We ran r²SCAN on rhombohedral IrMg₃O₆ [#148] and found that its shear modulus μ is 69.5 GPa, its elastic modulus is 180 GPa, its ν is 0.29, its ρ_calc is 5.54 g/cm^3, its hydrostatic bulk modulus is 144 GPa and its universal anisotropy index (5G_V/G_R + K_V/K_R − 6) is 0.30.
When orthorhombic Al₂Ag₉Ca₃ [#71] is calculated with r²SCAN, the imaginary part of the interband dielectric function at 0.5 eV is 118, the imaginary part of the interband dielectric function at 0.75 eV is 81, the imaginary part of the interband dielectric function at 1 eV is 45, the imaginary part of the interband dielectric function at 1.25 eV is 25, the imaginary part of the interband dielectric function at 1.5 eV is 16 and the imaginary part of the interband dielectric function at 2 eV is 10.